Computed values

r2SCAN+rVV10 gives a-(Hf0.53Ti0.25Si0.22)O2 (remark: a learned potential made the glass) an electronic contribution to the dielectric constant of 4.13 and a static relative permittivity of 17.4. r2SCAN+rVV10 gives a-(Ti0.56Hf0.44)O2 (remark: a learned potential made the glass) a volumetric mass density of 6.534 g cm⁻³, an elastic modulus of 140.475 GPa, a mean coordination of the cations of 6.041, a bond length (mean) of 2.023 Å and a formation energy per atom of -3.490 eV per atom. r2SCAN+rVV10 gives a-Si20.7Sr12.2Al7.7O48.2N11.3 (remark: a learned potential made the glass; this method failed its lab check; its conductivities tend to be low) a k_AF (T = 600 K) of 0.870 W/m·K. r2SCAN+rVV10 predicts that amorphous Si77Mg23 oxynitride with 68% N (remark: a learned potential made the glass) has a constant-volume specific heat (harmonic approximation, 500 K) of 0.984 kJ/(kg K) and a constant-volume specific heat (harmonic approximation, 600 K) of 1.05 kJ/(kg K). HSE06 predicts that Ga at the La position in a-LaAlO3 (mean over sites) (remark: this method missed its lab check; a learned potential made the glass) has a vertical (Franck–Condon) -1 → 0 transition level above the VBM of 1.90 eV, an E_C − E_t, vertical transition -1 → 0 of 3.37 eV, a vertical (Franck–Condon) -1 → -2 transition level above the VBM of 5.13 eV, an E_C − E_t, vertical transition -1 → -2 of 0.14 eV, a vertical (Franck–Condon) -2 → -1 transition level above the VBM of 1.72 eV and an E_C − E_t, vertical transition -2 → -1 of 3.55 eV. r2SCAN+rVV10 gives a-Te-Sb-Si (32 at.% Sb and 32 at.% Si, balance Te) (remark: a learned potential made the glass) a volumetric mass density of 4.938 g cm⁻³, an elastic modulus of 29.837 GPa, an average coordination number of 2.987, a bond length (mean) of 2.639 Å and a formation energy per atom of 0.085 eV per atom. r2SCAN+rVV10 gives a-ITO (In:Sn = 58:42) (remark: a learned potential made the glass) a constant-volume specific heat (harmonic approximation, 100 K) of 0.160 kJ/(kg K), a constant-volume specific heat (harmonic approximation, 150 K) of 0.234 kJ/(kg K), a constant-volume specific heat (harmonic approximation, 200 K) of 0.292 kJ/(kg K), a constant-volume specific heat (harmonic approximation, 250 K) of 0.334 kJ/(kg K), a constant-volume specific heat (harmonic approximation, 300 K) of 0.365 kJ/(kg K) and a constant-volume specific heat (harmonic approximation, 400 K) of 0.403 kJ/(kg K). r2SCAN gives amorphous Si36Al31Ti17Na16 oxide (remark: a learned potential made the glass) a static relative permittivity of 7.125.